Computed values

## the reaction SiCl(CH3)3* → Si(CH3)3* + Cl* on Ru(0001)
optB88-vdW//rev-vdW-DF2 results
remark: the same calculation in rev-vdW-DF2 missed its lab check
ETS − EIS, with the adsorbed reactant as initial state: 0.63 eV
apparent activation barrier, referenced to the gas-phase reactant: -0.15 eV